Within r²SCAN, TaCrPt6 (space group P-6m2) is found to have a K_0 of 259 GPa. SnPd3Sr4 (space group Pmm2, No. 25) was studied in PBEsol, where its cell volume per atom equals 28.6 Å3/atom. Within PBEsol, MnRb3Cl5 (space group I4/mcm, No. 140) (remark: doubtful) is found to have a hole effective mass (harmonic mean over directions) of 4.550 mₑ. Ni7Rh2 (space group Fmmm, No. 69) was studied in HSE06 (remark: doubtful: the cell isn't fully relaxed), where its cell volume per atom equals 12.0 Å3/atom. sinoite (Si2N2O) was studied in RS-DDH, where its theoretical band gap equals 7.67 eV. Within CHGNet 0.3.0 (machine-learned potential), MnCu2SO6 (space group R3) is found to have a lowest optical-branch frequency at the BZ center (negative for an imaginary mode) of -39.99 cm⁻¹. Within CAM-B3LYP, SnIn2MgAs4 (space group P1, No. 1) is found to have a theoretical band gap of 2.93 eV. Ni2PdSn (space group Ama2) (at 4 GPa) was studied in r²SCAN, where its lattice constant a equals 4.315 Å, its unit-cell edge length b equals 9.379 Å, its unit-cell parameter c equals 5.348 Å, its crystallographic density D_x equals 10.51 g/cm3, its mean nearest-neighbor separation equals 2.573 Å and its mean distance between the palladium site and the 12 closest atoms equals 2.683 Å. Y3Si2C2 (space group I4/mmm, No. 139) was studied in SevenNet-l3i5 (machine-learned potential), where its K_0 equals 102 GPa. Within SevenNet-l3i5 (machine-learned potential), HgCdSeTe (space group Pmn21) is found to have a cell volume per atom of 33.4 Å3/atom. Within HSE06, Ir3Ca2As4 (space group P4mm, No. 99) is found to have a theoretical band gap of 0.00 eV. Within HSE12s, C2N2O6S2 (space group C2/c, No. 15) (P = 6 GPa) is found to have a theoretical band gap of 5.43 eV. Ga2Rh4CrCd (space group P4/mmm, No. 123) was studied in r²SCAN+rVV10, where its enthalpy of formation equals -0.47 eV per atom. C3H20N4O10 (space group Fmm2) (at 4 GPa) was studied in vdW-DF3-opt2 (remark: doubtful), where its hole effective mass (harmonic mean over directions) equals 4.886 mₑ. CdInSbS (space group R3m) was studied in BLYP, where its cell volume per atom equals 33.2 Å3/atom. Within PBEsol+DMFT, MnPtCu2 (space group P4/mmm) is found to have a long-time d-shell moment in the paramagnet (maximum over sites) of 3.814 μB and a maximum equal-time d-shell moment of 3.917 μB.